Simulation summary

| Formula | Symmetry | System | Functional | Result |
|---|---|---|---|---|
| stannite GaZn2CuS4 | - | ε = +1.5% along [001], all other strain components zero | DFT (LDA) | energy relative to the unstrained cell 1.585 meV/atom; uniaxial stress, positive in tension 1.829 GPa |
| trigonal PtCoRuSi6 | P3m1, No. 156 | [1-100]–[0001] shear strain: +0.75% | PET-MAD-S 1.6 (machine-learned potential) | energy relative to the unstrained cell 0.100 meV/atom; shear stress 0.346 GPa |
| VNbO5 | Pm | +1.6% biaxial strain in the (001) plane | PET-OMat-S+D3(BJ) (machine-learned potential) | energy relative to the unstrained cell 4.897 meV/atom; mean in-plane stress, positive in tension 3.725 GPa |
| WO3 | Pm-3m | -0.5% biaxial strain in the (001) plane | DFT-PBEsol | energy relative to the unstrained cell 1.629 meV/atom; mean in-plane stress, positive in tension -3.517 GPa |
| Ga2AlPAs2 | P3m1 | -1% biaxial strain in the (0001) plane | GFN1-xTB (tight binding) | energy relative to the unstrained cell 1.752 meV/atom; mean in-plane stress, positive in tension -1.328 GPa |
| hexagonal Tl3ClBr2 | P-6m2, No. 187 | biaxial ε_∥ = -2.4%, (0001) plane | PET-MAD-S 1.6 (machine-learned potential) | energy relative to the unstrained cell 3.158 meV/atom; mean in-plane stress, positive in tension -0.583 GPa |
| cubic barium titanate | Pm-3m, No. 221 | uniaxially strained by -1% along [001] | DFT (LDA) | energy relative to the unstrained cell 1.193 meV/atom; uniaxial stress, positive in tension -2.966 GPa |
| monoclinic Ga4Ni3 | C2/m, No. 12 | [010]–[100] shear strain: +1.5% | PET-OMat-S (machine-learned potential) | energy relative to the unstrained cell 0.261 meV/atom; shear stress 0.353 GPa |
| tetragonal MgCaF4 | P4/mmm, No. 123 | (100) biaxial strain, ε_∥ = +2%, ε_⊥ = 0 | DFT-PBE | energy relative to the unstrained cell 4.859 meV/atom; mean in-plane stress, positive in tension 3.762 GPa |
| tetragonal Pb2Mg2Ba | P4/nmm, No. 129 | biaxial ε_∥ = +1.5%, (001) plane | PET-OMat-S (machine-learned potential) | energy relative to the unstrained cell 2.324 meV/atom; mean in-plane stress, positive in tension 0.752 GPa |
| triclinic H2ZnSO5 | P-1, No. 2 | (100) biaxial strain, ε_∥ = -3.6%, ε_⊥ = 0 | PBEsol+D3(BJ) | energy relative to the unstrained cell 16.95 meV/atom; mean in-plane stress, positive in tension -8.933 GPa |
| trigonal Al2Ga4N3P3 | P3m1, No. 156 | biaxial ε_∥ = +2%, (0001) plane | CHGNet 0.3.0 (machine-learned potential) | energy relative to the unstrained cell 4.655 meV/atom; mean in-plane stress, positive in tension 2.473 GPa |